First-principles data

- tetragonal WCrNb (space group P-4m2, no. 115): PBEsol ΔHf 0.07 eV atom⁻¹